Simulation summary

[CCSD(T)//ωB97X-D3(BJ)] the gas-phase dissociation CH2Br2 → CHBr2 + H (remark: not checked against measurements): bond dissociation energy at 0 K = 4.12 eV
[rev-vdW-DF2//r2SCAN+rVV10] HfCl4 on unpassivated GaAs(110), coverage 0.74 per nm², intact (remark: the same calculation in r2SCAN+rVV10 missed its lab check): adsorption energy (negative if bound) = -0.88 eV
[ωB97X-D3(BJ)] gaseous Al(NCO)⁻, doublet, anion of: (isocyanato)aluminium (remark: more diffuse functions might bind the anion more): zero-point energy = 0.344 eV, lowest harmonic wavenumber = 60 cm-1, highest harmonic wavenumber = 2310 cm-1
[r2SCAN with HSE06 band edges] hexagonal lanthanum oxide, oxygen-site nitrogen, on the 1a site with 6 La + 6 O neighbours at a mean 2.94 Å, in the growth that favours it most, with chemical potentials relative to the elements of -1.03 eV for N and -4.79 eV for O (remark: not checked against measurements): formation energy with Fermi level at valence band top (charge +3) = -3.51 eV, formation energy with Fermi level at valence band top (charge +2) = -2.00 eV, formation energy with Fermi level at valence band top (charge 0) = 1.50 eV, formation energy with Fermi level at valence band top (charge -1) = 3.80 eV, formation energy with Fermi level in mid gap = 1.16 eV